Calculations on Rh4 Sc4 Y5 (space group I4/m) with PET-MAD-S 1.6 (machine-learned potential) yield an elastic constant C44 of 27.71 GPa, a Poisson's ratio (Hill average) of 0.357, a longitudinal speed of sound in a polycrystal of 4.142 km/s, a transverse speed of sound in a polycrystal of 1.956 km/s and an elastic Debye temperature of 231.5 K.

Calculations on Al8Si (space group I4/mmm) with DFT-PBEsol (remark: without LO-TO splitting) yield a top optical phonon of 300 cm⁻¹.

Calculations on a Rh-for-Fe substitution in B1 Fe1 (space group Cmcm) (on 1 of 12 sublattice sites) with rMS-RPBEl yield a density of states within about 0.4 eV of the Fermi level of 0.599 states/eV per atom, a spin polarisation near the Fermi level of -38.85 %, a net spin moment of the cell of 14.77 μB and a largest spin moment on one atom of 1.716 μB.

Calculations on a Ru-for-Fe substitution in Fe1 La2 Li1 O6 (space group R-3) (on 1 of 4 sublattice sites) with DFT (r2SCAN) (remark: not the ground state) yield a substitution energy of 0.8 eV.

Calculations on a neutral Ti antisite on the Zr site (site 1 of 2) in N4 Ru1 Ti1 Zr2 (space group P21/m) (supercell size: 32 atoms, reference: pure elements) with r2SCAN+rVV10 (remark: doubtful: it includes the strain energy of another functional's geometry) yield a defect formation energy of 0.1 eV.

Calculations on Br3 Cl5 Mo2 O2 (space group P1) with M06-HF yield a calculated band gap of 7.2 eV.

With DFT (LDA), we obtain for the Mg1 Rh2 W1(110) surface (space group P4/mmm) (6.1 Å slab) a density of states within about 0.2 eV of the Fermi level of 0.686 states/eV per atom.

With DFT-PBEsol, we obtain for a (100) film of Sc2Au2Zn3 (about 9 Å thick (on the ordered crystal's own axes), with Pt for the outermost Au) a calculated band gap of 0.0 eV.

With SOGGA, we obtain for a (010) film of WIrCo2 (about 9 Å thick ({10-10} on the underlying hexagonal axes), with Rh for the outermost Ir) a work function of 4.9 eV.

With DFT (r2SCAN), we obtain for a neutral vacant Ni site (next to 6 Al and 2 Ti) in Al4 Co1 Ni4 Ti1 (space group P1) (30 atoms/cell) a density of states within about 0.4 eV of the Fermi level of 0.540 states/eV per atom.

With hybrid DFT (HSE06), we obtain for a neutral Ge vacancy in a sheet of GeS (32-atom cell) a height between the outermost atoms of 2.166 Å, a mean outward shift of the defect site's first shell of neighbours of -0.182 Å and a largest shift of a host atom of 1.188 Å.

With GW (G0W0@r2SCAN), we obtain for Al6 As1 P5 (space group C2) a calculated band gap of 2.4 eV.